DFT results

Q: What does rev-vdW-DF2 give for Mo(PF₃)₃(ads) → Mo(PF₃)₂(ads) + PF₃(ads) on hexagonal MoSi₂(101̄1) (Si termination)?
A: The d(Mo–P) at the transition state for the bond being cleaved is 3.46 Å, the modulus of the imaginary harmonic frequency of the transition structure on a rigid slab is 49 1/cm, the q_Bader(ads) at the TS is -0.02 e and the ZPVE correction to the forward barrier height is -0.04 eV.